Formula	Symmetry	Case	Method	Remark	Result
wurtzite AlN	P63mc	Zr on Al's site next to a vacancy of Al, charge -1, spin 1/2, about C1 symmetry, nucleus: Al with 4 N at 1.86 to 1.89 Å, 1.89 Å from the atom with the most spin	r2SCAN on HSE06 geometries	the sign means little, as η is near 1	²⁷Al quadrupolar coupling constant -4.15 MHz
theta-Al2O3	-	magnesium substituting for aluminum (Mg_{Al}), charge +1, spin 1, on the Al site with 6 O at a mean 1.93 Å, about Cs symmetry, nucleus: Al with 6 O at 1.87 to 1.97 Å, 1.97 Å from the atom with the most spin, mean of 2 alike	PBEsol on HSE06 geometries	-	²⁷Al quadrupolar coupling constant 2.88 MHz; spin-up minus spin-down electron count in the atom's Voronoi cell -0.004 electrons